First-principles data

* HfZrO4 in Pc, Sr on Hf's site, polar orthorhombic phase, Hf and Zr in alternate (001) planes, charge -1, spin 1/2, about C1 symmetry, nucleus: Zr with 7 O at 2.03 to 2.29 Å, 4.01 Å from the atom with the most spin: r2SCAN on HSE06 geometries (remark: this charge is never the stable one; the isotropic part is numerically unsure by about 3 MHz; the isotropic part lacks core polarization; in a test radical the isotropic part was over 25% off the all-electron value) isotropic ⁹¹Zr hyperfine coupling a -14.3 MHz
* monoclinic ZrO2 in P2_1/c, nearest-neighbor Al_Zr–C_O pair, charge 0, spin 1/2, on the O site with 3 Zr at a mean 2.09 Å, about C1 symmetry, nucleus: Zr with 7 O at 2.06 to 2.29 Å and 1 C at 2.78 Å, 2.78 Å from the atom with the most spin: PBEsol on HSE06 geometries (remark: this charge is never the stable one; the isotropic part is numerically unsure by about 3 MHz; the isotropic part lacks core polarization) isotropic ⁹¹Zr hyperfine coupling a 10.0 MHz